Computed values

formula & space group & system & functional & remark & result \\
\hline
chalcopyrite CuGaSe2 & I-42d & Zr substituting for Cu, 1 in 8 & r2SCAN meta-GGA & - & substitutional energy 1.14 eV \\
CsZnAs & #187 & (11-20) facet, 8.4-Å-thick slab & HISS+SOC & - & calculated direct gap E$_g$,dir 2.016 eV \\
BaGa$_4$ & #139 & (1 0 0) facet, 13.6-Å-thick slab & HSE06 hybrid DFT & doubtful & D(E) averaged from about 0.2 eV below to about 0.2 eV above E$_F$ 0.368 states/eV per atom \\
Sc$_3$CoIn$_2$ & #123 & - & DFT (PBEsol) & - & net spin moment 0.03 μB per atom \\
Cu2PdGeSe4 & I-42m & P substituting for Se, 1 in 16 & DFT (PBEsol) & - & D(E) averaged from about 0.4 eV below to about 0.4 eV above E$_F$ 0.538 states/eV per atom \\
Sr$_2$Cu$_4$SnGe$_3$ & #115 & V$_{\mathrm{Sr}}^{×}$ center, supercell size: 30 atoms, reference: pure elements & OFR2 & doubtful: it includes the strain energy of another functional's geometry & formation enthalpy 3.77 eV \\
Y$_2$MnS$_4$ & #36 & N$_{\mathrm{S}}$ center (site 4 of 4), sublattice concentration 1/16 & HSE06 hybrid DFT & not the ground state & calculated largest E$_g$ near the Fermi energy 0.859 eV; calculated E$_{gap}$ (HOMO-LUMO) 0.611 eV; cell spin magnetic moment 19 Bohr magnetons; max. atomic spin moment m$_s$ 4.528 Bohr magnetons \\
dicopper telluride & #63 & V$_{\mathrm{Cu}}^{×}$ center (11-fold site), supercell of 36 atoms, under tellurium-rich conditions & rVV10 & - & formation enthalpy 0.36 eV \\
Ag$_6$NbSbSe$_6$Te$_2$ & #160 & - & MACE-MPA-0 (machine-learned potential) & - & ΔE$_f$ -0.21 eV atom⁻¹ \\
BaSbO$_2$Cl & #63 & (1 0 0) facet, 5.8-Å-thick slab & DFT (PBEsol) & - & electron affinity χ 3.66 eV \\
Hf$_5$SSe$_9$ & #1 & Te$_{\mathrm{Se}}$ center (site 7 of 9), sublattice concentration 1/18 & r2SCAN0 & - & calculated largest E$_g$ near the Fermi energy 1.955 eV; calculated E$_{gap}$ (HOMO-LUMO) 1.955 eV \\
RhPd$_2$Cu$_9$ & #123 & Pt$_{\mathrm{Pd}}$ center, sublattice concentration 1/8 & DFT (PBEsol) & - & D(E) averaged from about 0.4 eV below to about 0.4 eV above E$_F$ 0.608 states/eV per atom \\
Nb$_2$W$_3$MoC$_6$ & #25 & - & N12 & - & D(E) averaged from about 0.4 eV below to about 0.4 eV above E$_F$ 0.472 states/eV per atom \\
PdAu$_6$Cu & #123 & - & DFT-LDA & - & D(E) averaged from about 0.4 eV below to about 0.4 eV above E$_F$ 0.313 states/eV per atom \\
SrGa$_5$ & #191 & (11-20) facet, 9.1-Å-thick slab & optB88-vdW & - & work function 3.63 eV \\
Ca2PbBr6 & C2/m & sheet, 1 layer & r2SCAN+D3(BJ) & - & cleavage energy E$_{cl}$ 0.17 J m⁻² \\
MgTi$_4$Rh$_5$ & #123 & (1 1 0) facet, 6.6-Å-thick slab & HSE06 hybrid DFT & - & work function 4.42 eV \\
Ti$_3$Co$_2$Cu & #164 & (10-10) facet, 7.2-Å-thick slab & r2SCAN meta-GGA & doubtful & work function 3.62 eV \\
In$_2$Al$_2$AsSb$_3$ & #156 & V$_{\mathrm{Al}}^{×}$ center (next to 1 As and 3 Sb), periodic cell with 32 atoms & HSE06 hybrid DFT & doubtful & cell spin magnetic moment 0.500 Bohr magnetons; max. atomic spin moment m$_s$ 0.067 Bohr magnetons \\
MoPt$_2$Si$_2$Ge & #26 & (1 1 0) facet, 9.8-Å-thick slab & r2SCAN+D3(BJ)-ATM+SOC & - & work function 4.81 eV \\
SrMnTeO$_6$ & #149 & H$_{\mathrm{i}}^{×}$ center, periodic cell with 27 atoms & DFT-LDA & - & calculated largest E$_g$ near the Fermi energy 0.686 eV; calculated E$_{gap}$ (HOMO-LUMO) 0.267 eV \\
FeCoNi4S8 & I-4m2 & neutral Co-on-Ni antisite, 28-atom cell, from the pure elements & r2SCAN meta-GGA & - & formation enthalpy -0.12 eV \\
Fe$_3$Ir & - & (100)-oriented film, t$_{film}$ ≈ 8 Å, surface ∥ parent {0001}_hex & HISS & - & calculated band-gap energy 0.00 eV \\
Pd4AuIn & C2/m & (100) surface, 16.8 Å film & HISS & doubtful: it includes the strain energy of another functional's geometry & surface energy σ 1.34 J m⁻² \\